DFT results

| compound | case | method | remark | result |
|---|---|---|---|---|
| amorphous mixed oxide of indium, gallium and zinc in the atomic proportions 1:3:6 | Zn atom (bonded to 5 O; 3.28 Å from the defect) at an O vacancy holding two H (charge 0; as two H on metals; the missing O was bonded to 1 In, 1 Ga and 1 Zn; nearest metals Ga at 2.2 Å, Zn at 2.2 Å, In at 2.3 Å, Zn at 3.3 Å and Zn at 3.5 Å) | HSE06 on r2SCAN geometries | such values missed their lab check; a learned potential made the glass | quadrupole coupling C_Q of ⁶⁷Zn 20.9 MHz |
| the gas-phase dissociative ionization e⁻ + GeMe2(iPr) → GeMe2 + iPr⁺ + 2 e⁻ | - | ωB97M-V//ωB97X-D3(BJ) | not checked against measurements; a structure keeps a stray imaginary mode | thermochemical threshold energy at 0 K 8.94 eV |
| perovskite compound BaTiO₃ | (111) film coherently strained to SrRuO₃, space group R3m | G0W0@PBEsol on r2SCAN+rVV10 geometries | not checked against measurements | calculated band gap 4.08 eV |
| an O vacancy with added F near the interface of amorphous HfO2 on amorphous In3GaZn2O8 | 0.0 Å into the amorphous HfO2 from interface 2 | DFT (r2SCAN) | one site in one model; includes a wider rearrangement of the stack; a lower structure may be missing; not checked against measurements | binding energy (positive if bound) relative to a free F atom (Fermi level at the VBM of amorphous In3GaZn2O8) 3.83 eV; binding energy (positive if bound) relative to a free F atom (Fermi level at mid-gap of amorphous In3GaZn2O8) 4.42 eV; binding energy (positive if bound) relative to a free F atom (Fermi level at the CBM of amorphous In3GaZn2O8) 5.01 eV |
| SiC adsorbed on NiAl(110) exposing both Al and Ni atoms | - | rev-vdW-DF2 | - | shortest bond from adsorbate C to surface Ni 1.90 Å; shortest bond from adsorbate C to surface Al 2.14 Å; shortest bond from adsorbate Si to surface Ni 2.38 Å; shortest bond from adsorbate Si to surface Al 2.67 Å; C-Si bond length within the adsorbate 1.83 Å |
| solid Ga2(tmeda)(Me)6 | 2 formula units per primitive cell of the P21/c molecular crystal | rev-vdW-DF2 | this method missed its lab check on differences between like compounds; melting and decomposition are ignored; this method overstates metal-organics' vapor pressures, on average over tenfold; a very soft mode may overstate the entropy and pressure; this functional's sublimation energies depend on the pseudopotentials | log10 of the vapor pressure in Pa (25 °C) -2.0; log10 of the vapor pressure in Pa (50 °C) -0.4; log10 of the vapor pressure in Pa (100 °C) 2.1; log10 of the vapor pressure in Pa (150 °C) 3.9; sublimation temperature at a vapor pressure of 1 Torr 375 K |
| Ag self-diffusion in the plane of the Σ9 (221)[11̄0] symmetric tilt GB of fcc Ag | - | DFT (PBEsol) | the same calculation in r2SCAN missed its lab check | activation energy including any defect formation (along [1-10]) 0.80 eV; activation energy including any defect formation (along [11-4]) 0.80 eV |
| the gas-phase ion-pair formation e⁻ + InH → In⁺ + H⁻ + e⁻ | - | B2GP-PLYP-D3(BJ)//ωB97X-D3(BJ) | not checked against measurements | thermochemical threshold energy at 0 K 7.59 eV |